compound; case; functional; remark; result
decomposition of surface-bound CH3CN to surface-bound CH2CN and hydrogen adatom on Ni(111); -; rev-vdW-DF2; this method missed its lab check; "forward activation barrier from the adsorbed reactant 0.94 eV; apparent activation barrier, referenced to the gas-phase reactant -0.65 eV"
FE-phase ZrO2 (Pca21) with [Sr] = 6.25% of cation sites, compensating [V_O] = 3.12% of O sites and the dopants filling consecutive cation c-planes one by one; zero stress, Zr30Sr2O62 supercell, lowest-energy unconstrained polarization switching path found for 32 formula units; DFT (LDA); not checked against measurements; transition-state energy for polarization switching, relative to the initial polar state 53.4 meV per formula unit
the gas-phase dissociative electron attachment e⁻ + MoCp(NH2) → MoCp + NH2⁻; -; B2GP-PLYP-D3(BJ)//ωB97X-D3(BJ); not checked against measurements; thermochemical threshold at 0 K 3.78 eV
amorphous HfO2 with 15.1 HCl nm⁻² adsorbed on the clean surface; removal of one surface atom as HfCl4(g), lateral cell area of 1.20 nm²; HSE06//r2SCAN+rVV10; "not checked against measurements; a rebuilt layer, which a real surface needn't reach; an upper bound; one patch of a glass that a learned potential made"; removal energy of the most easily removed site found, with surface species providing any ligands 0.60 eV
amorphous indium gallium zinc oxide with an atomic ratio of In:Ga:Zn = 5:1:3; "Ga atom (neighbours O at 1.82, 1.83, 1.84 and 1.88 Å; nearest metal Ga at 3.09 Å), pristine, quenched model 1"; DFT-r2SCAN; "not checked against measurements; a learned potential made the glass"; Ga 1s XPS binding energy shift (initial-state approximation) referenced to the mean of all Ga sites in the defect-free film 0.31 eV
InGaZnO4 quenched into the amorphous state at 270 K ps⁻¹; "H atom (neighbours Zn at 1.83 Å (which has 5 O), Ga at 2.04 Å (4 O); nearest O at 2.30 and 2.33 Å) with the most spin in its sphere at interstitial H (charge 0; as H on metal; nearest metals Zn at 1.8 Å, Ga at 2.0 Å, Zn at 2.7 Å, In at 3.1 Å and Ga at 3.1 Å)"; DFT-r2SCAN; "a learned potential made the glass; the structure isn't a minimum in HSE06; this form is never the stable one in HSE06"; "one-third of the trace of the ¹H hyperfine tensor 996 MHz; weakest principal hyperfine coupling to the hydrogen-1 nucleus 990 MHz; principal value of A(¹H) with the second-largest magnitude 996 MHz; ¹H HFCC (largest-magnitude principal component) 1001 MHz"
monoclinic zirconia; phosphorus incorporated on the zirconium sublattice; DFT-HSE06; this method missed its lab check; "most positive stable charge state 1 e; minimum stable charge q_min -1 e"
Ti vacancy on Si-terminated C49 TiSi2(021); ideal bulk termination; PBEsol + transition-state theory with r2SCAN vibrations; "the same calculation in r2SCAN missed its lab check on pure metals' adatoms; its lowest form is Si vacancy plus Ti vacancy plus Si adatom; a lower path may exist; another, rearranged cut of this plane is lower; this ideal face wouldn't be stable in equilibrium"; "log10 of the defect diffusivity perpendicular to [100] in cm²/s at 300 °C -27.0; log10 of the surface mass-transport diffusivity δD (cm³/s) at 100 °C across [100], stoichiometric crystal -60.3; log10 of the surface mass-transport diffusivity δD (cm³/s) at 300 °C across [100], stoichiometric crystal -41.9; log10 of the surface mass-transport diffusivity δD (cm³/s) at 400 °C across [100], stoichiometric crystal -36.7"
Ru(chd)(CO)3 adsorbed on Ru(0001) precovered with 7.5 CO per nm²; 1.59 nm² cell, chd: 1,3-cyclohexadiene; rev-vdW-DF2; -; "net charge of the adsorbed species by Bader analysis -1.00 e; change in work function due to adsorption -0.82 eV; wavenumber of the stiffest harmonic adsorbate mode 3102 cm⁻¹"
substitutional In at the Co site 0.1 Å below the Co/Si-terminated CoSi(100) surface; In displaced from the lattice site after relaxation; RPBE on rescaled rev-vdW-DF2 geometries; the same calculation in rev-vdW-DF2 missed its lab check on pure metals; seg. energy (ref. like site at depth 4.3 Å, negative favors this site) -3.81 eV
clean TiN(100) surface; "reaction Ru(tmm)(CO)3 → Ru(tmm)(CO)2* + CO* (Ru(tmm)(CO)3 = tricarbonyl(trimethylenemethane)ruthenium) at a full inhibitor layer of N,N-dimethylaniline (bound by PhNMe2 → C8H10N* + ½ H2; 2.2 per nm²), less one molecule per cell,, lateral cell area: 1.78 nm²"; optB88-vdW//r2SCAN+rVV10; "not checked against measurements; its electronic state is in doubt"; "E_TS − E(separated reactants) -0.75 eV; E_TS − E_IS, with the adsorbed state as initial state (IS) 0.38 eV; transition-state energy difference between the inhibited and uninhibited surfaces (inhibited − uninhibited, each at its best site) -0.18 eV; reaction energy to the adsorbed products, relative to the separated reactants -0.90 eV"
bare (111)-oriented rhodium surface; "surface Rh atom (bonded to 9 Rh, and to Al of the adsorbate; level with the adsorbate-free surface's top heavy atom) beside reacted AlMe2Cl (split into CH3AlCl (on Rh) and CH3 (on Rh)), surface coverage 1.01 nm⁻²"; r2SCAN+rVV10; other products may be lower; "smallest bonded Rh–Rh distance 2.63 angstrom; longest Rh-Rh bond distance 2.79 angstrom; distance from surface Rh to the bonded Al atom of the adsorbate 2.41 angstrom"